DFT results

Nb3Rh [P4/mmm], W substituting for Nb (next to 8 Nb), 1 in 24; vdW-DF3-opt1 (remark: doubtful: it includes the strain energy of another functional's geometry); substitution energy 0.2 eV
VMnFeAl [F-43m], (110) facet, 4.0 Å film; PBEsol (remark: doubtful); computed band gap 0.0 eV
Ca3LaRh4Sn8 [Cm]; r²SCAN; formation energy -0.7 eV/atom
Ga2Al4N3P3 [Cm], cadmium incorporated on the gallium sublattice (4-fold site), 1 in 4; r²SCAN (remark: doubtful); substitution energy 1.7 eV
RbCl2 [I4/mmm], (100) facet, 6.7 Å film; r2SCAN+SOC; electron affinity 3.4 eV
CaLaSi2 [Cmcm], (001) facet, 9.8 Å film; BLYP; work function 3.1 eV
Ni2AuAgSn4 [C2/m]; MACE-MPA-0 (machine-learned potential); formation energy -0.2 eV/atom
Sc3IrRh2Sn3 [P-62m], (10-10) facet, 19.2 Å film; r²SCAN; work function 4.1 eV
Pd4Cu3Ga2, (10-10) film, about 7 Å thick (on the ordered crystal's own axes), with Ag for the outermost Cu; HISS; computed band gap 0.0 eV
Ag7Cu3 [P4mm], (110) facet, 4.0 Å film; HSE06; computed band gap 0.0 eV
Fe3Ga2 [R-3m], (10-11) facet, 10.1 Å film; HSE12; net magnetic moment 1.7 μB/atom
W2Ti3V3Si8 [Pmm2], molybdenum incorporated on the tungsten sublattice (next to 6 Si, 2 Ti and 4 W), 1 in 4; r²SCAN; density of states within about 0.4 eV of the Fermi level 0.539 states/eV per atom
WInO4 [Pmmm]; HSE06; computed band gap 0.0 eV
ScTiGe4 [Amm2]; PBEsol; lowest optical phonon at the zone centre (negative if imaginary) 99.75 cm⁻¹
CaSn3S4 [Cmmm]; r²SCAN; lattice constant a 8.220 Å; lattice constant b 11.61 Å; lattice constant c 4.096 Å
Cd3STe2 [Imm2], (010) surface, 13.3 Å film; Stillinger-Weber (force field); surface energy 0.6 J/m2
Hg5ZnS3Se3 [P3m1], antimony incorporated on the sulfur sublattice (site 3 of 3), 1 in 9; HSE06; computed gap between filled and empty levels 0.000 eV
1T-TaS2 [P-3m1], Mo substituting for Ta, 1 in 9; r2SCAN+D3(BJ)-ATM+SOC (remark: doubtful: a reported test of magnetic order or of stability may not show what is said of it); density of states within about 0.4 eV of the Fermi level 0.348 states/eV per atom
H2CuSe2O6 [P2_1/c]; PBEsol+DMFT (remark: not the ground state); largest lasting moment of a d shell in the paramagnet 0.921 μB; largest instantaneous moment of a d shell 0.969 μB
K2NiF4-type Ba2ZrO4, (100) facet, 6.3 Å film; rigid-ion Morse (force field); surface energy 1.2 J/m2
Ga5N2P2Sb [R3m], (11-20) facet, 5.5 Å film; r²SCAN; mean distance to the nearest neighbour 2.112 Å; distance between the film's outermost nuclei 4.911 Å; shortest distance between two atoms 1.865 Å
Ba2In2Bi2P [C2/m]; PBEsol; density of states within about 0.2 eV of the Fermi level 0.282 states/eV per atom; shear modulus (Hill average) 16.78 GPa; Young's modulus (Hill average) 43.25 GPa; Poisson's ratio (Hill average) 0.289; longitudinal speed of sound in a polycrystal 2.828 km/s; transverse speed of sound in a polycrystal 1.542 km/s
Sc2AsS [R-3m]; r²SCAN; volume 19 Å³/atom
La3Ti2N6, (101)-cut slab, about 8 Å thick (on the ordered crystal's own axes), with V for the outermost Ti; HSE06; computed band gap 1.5 eV
SbTe [P-3m1], lithium incorporated on the antimony sublattice (site 2 of 3), 1 in 24; r2SCAN+D3(BJ); lattice constant a 4.267 Å; lattice constant c 23.99 Å; mean distance from the doped site to its 6 nearest neighbours 2.983 Å; change in volume per atom -2.311 %
niobium dioxide (NbO2) [P-1], (010) facet, 8.6 Å film; HSE06; ionization energy 5.0 eV
Sc4BiS2 [P2_1/m], neutral antisite bismuth on the scandium sublattice (4-fold site), 28-atom cell, from the pure elements; r2SCAN+SOC (remark: doubtful: it includes the strain energy of another functional's geometry); formation energy 3.4 eV
TaWN [P4/nmm]; SevenNet-0 (machine-learned potential); elastic constant C44 113.4 GPa; Poisson's ratio (Hill average) 0.346; longitudinal speed of sound in a polycrystal 5.166 km/s; transverse speed of sound in a polycrystal 2.508 km/s; elastic Debye temperature 360.6 K
Y3InN2 [P6_3/mmc], neutral antisite yttrium on the indium sublattice, 36-atom cell; HSE12s; density of states within about 0.4 eV of the Fermi level 0.417 states/eV per atom
rubidium superoxide (RbO2) [C2/c], (010) facet, 4.5 Å film; r²SCAN; mean distance to the nearest neighbour 1.810 Å; distance between the film's outermost nuclei 2.966 Å; shortest distance between two atoms 1.337 Å
AlSnS2 [R-3m], (11-20) facet, 3.5 Å film; BLYP (remark: doubtful: it includes the strain energy of another functional's geometry); surface energy -0.1 J/m2
WMo5N6 [R32], neutral molybdenum vacancy (site 1 of 3), 48-atom cell; HISS; density of states within about 0.4 eV of the Fermi level 0.401 states/eV per atom